DFT results

When a neutral V_La center (next to 6 B, 2 La and 12 Ni) in LaNi3GaB [P-31m, trigonal] (36-atom simulation cell, with respect to the elemental phases) is calculated with r2SCAN+SOC, the E_f is 1.31 eV.
We ran HSE12s on In substituting for Ge in CaCo2SiGe [I4mm] (11.1% In) and found that its electronic DOS in a window of about ±0.4 eV centered on the Fermi energy is 0.231 states/eV per atom.
When a neutral V_Sc center (next to 5 Al, 7 Fe and 4 Sc) in ScFeAl [Amm2, orthorhombic] (36-atom host supercell) is calculated with r2SCAN+rVV10, the electronic DOS in a window of about ±0.4 eV centered on the Fermi energy is 0.671 states/eV per atom, the electron spin polarization in an energy window around EF is -31.36 %, the M_tot per cell is 21.71 μB and the largest on-site spin moment is 2.590 μB.
We ran PBEsol on Tl substituting for Al (4-fold site) in La2Pd4ZnAl3 [C222] (1 in 9) and found that its substitutional energy is 0.75 eV.
When an AuNiBi2(10-10) slab [P-3m1, trigonal] (11.3 Å thin film) is calculated with r2SCAN+rVV10, the work function is 4.24 eV.
When a N_O center in Sc6Al2O [Fm-3m, cubic] (on 1 of 4 sublattice sites) is calculated with r2SCAN, the substitutional energy is 1.98 eV.
We ran LDA on the (100) surface of SrAg2GeSi [I4mm] (4.4 Å film) and found that its work function is 3.60 eV.
When a Sc4AgZn(110) slab [P4/mmm, tetragonal] (4.6 Å thin film) is calculated with PBEsol, the surface energy γ is 1.18 J/m^2.
When Ti2TaSi2 [P4/mbm, tetragonal] is calculated with rev-vdW-DF2, the electronic DOS in a window of about ±0.2 eV centered on the Fermi energy is 0.458 states/eV per atom.
We ran LDA on ScIn2Ga2N5 [Cm, monoclinic] and found that its V/N is 13.3 Å^3/atom.
When CrMn3Ni2 [Amm2] is calculated with MACE-MPA-0 (machine-learned potential), the Debye temperature ΘD from the average sound velocity is 324.1 K.
When barium platinate (BaPtO3) [C2/m, monoclinic] is calculated with HSEsol, the calculated energy band gap is 3.41 eV.
When a Li3ClI2(100) slab [Imm2, orthorhombic] (6.4 Å thin film) is calculated with HSE12s, the calculated lowest direct bandgap is 5.437 eV.
When a Ca2YAu2AgIn3(010) slab [Amm2, orthorhombic] (6.8 Å thin film) is calculated with AM05, the work function is 2.38 eV.
When a Pd_Sn center in stannite copper cadmium tin sulfide [I-42m, tetragonal] (on 1 of 4 sublattice sites) is calculated with r2SCAN+D3(BJ), the substitutional energy is 1.90 eV.
We ran revTPSS on an Au_Pd center (next to 3 Pb and 6 Yb) in YbPdPb [P-62m, hexagonal] (16.7% Au doping) (remark: doubtful) and found that its electronic DOS in a window of about ±0.4 eV centered on the Fermi energy is 0.466 states/eV per atom.
When Ba2Au3Sn4Ge [P-4m2, tetragonal] is calculated with r2SCAN+rVV10+SOC, the electronic DOS in a window of about ±0.4 eV centered on the Fermi energy is 0.355 states/eV per atom.
When Nb3Te2Se4 [P1] is calculated with r2SCAN+D3(BJ)-ATM, the V/N is 24.2 Å^3/atom.
We ran optPBE-vdW on a Mg_Ag center (next to 6 Al and 3 Y) in YAgAl [P31m, trigonal] (on 1 of 9 sublattice sites) and found that its electronic DOS in a window of about ±0.4 eV centered on the Fermi energy is 0.592 states/eV per atom.
We ran r2SCAN on Ta substituting for Hf in Hf2GaN [R-3m] (1 in 14) and found that its electronic DOS in a window of about ±0.4 eV centered on the Fermi energy is 0.337 states/eV per atom.
When a Ti4InGeN2(11-20) slab [P-6m2, hexagonal] (6.0 Å thin film) is calculated with vdW-DF3-opt1 (remark: doubtful: it includes the strain energy of another functional's geometry), the surface energy γ is 2.11 J/m^2.
When a Ti_Hf center (site 2 of 3) in Hf3Ta2NbC6 [P3m1, trigonal] (on 1 of 9 sublattice sites) is calculated with HSE06, the electronic DOS in a window of about ±0.4 eV centered on the Fermi energy is 0.202 states/eV per atom.
When Sc5RuAu4 [P4/mmm, tetragonal] is calculated with PET-MAD-S 1.6 (machine-learned potential), the compression modulus is 109 GPa.
We ran HSE12 on a neutral Pt_Hf center in HfPtPd2 [Cmcm, orthorhombic] (32-atom host supercell) and found that its electronic DOS in a window of about ±0.4 eV centered on the Fermi energy is 0.249 states/eV per atom.
We ran AM05 on S substituting for Se (next to 3 Be and 1 Mg) in MgBe2Se3 [Cc] (2.78% S) (remark: doubtful: the cell may not be fully relaxed) and found that its calculated largest gap near EF is 2.629 eV and its calculated energy gap between occupied and unoccupied states is 2.629 eV.
When Cs2Rb4Au6Sb3As [Pm, monoclinic] is calculated with PET-MAD-S 1.6 (machine-learned potential), the isotropic shear modulus μ (Hill approximation) is 8.02 GPa, the E_VRH is 21.27 GPa, the highest phonon frequency at q = 0 for the cell used in the calculation is 209.5 cm⁻¹, the ΔE_mix vs. R-3m CsRb2Au3Sb2 and R-3m CsRb2Au3As2 is -0.505 meV/atom, the Poisson's ratio (Voigt–Reuss–Hill average) is 0.327 and the longitudinal sound velocity vl (polycrystalline) is 2.128 km s⁻¹.
We ran r2SCAN+D3(BJ) on In2Al3Ga3Te4S4 [Cm, monoclinic] and found that its enthalpy of formation is -0.58 eV/atom.
We ran r2SCAN on a neutral Rh_Sn center in YRh3Sn2 [P6mm, hexagonal] (36-atom host supercell) and found that its electronic DOS in a window of about ±0.4 eV centered on the Fermi energy is 0.500 states/eV per atom.
When vanadium on the zirconium site in dizirconium silicide (Zr2Si) [I4/mcm, tetragonal] (on 1 of 16 sublattice sites) is calculated with r2SCAN, the lattice parameter a is 6.572 Å, the length of lattice vector c is 5.279 Å, the mean distance between the dopant and its 15 nearest neighbours is 3.157 Å and the lattice volume change on a per-atom basis is -2.064 %.
When a Fe2IrRh6(001) slab [C2/m, monoclinic] (19.3 Å thin film) is calculated with EV93, the magnetization M is 0.75 μ_B/atom.
When the (010) surface of MgCdHgTe3 [Cm] (4.6 Å film) is calculated with SCAN+rVV10, the conduction band minimum below the vacuum level is 3.47 eV.
When double perovskite strontium aluminum tantalate is calculated with HSE06, the calculated largest gap near EF is 5.146 eV and the calculated energy gap between occupied and unoccupied states is 5.146 eV.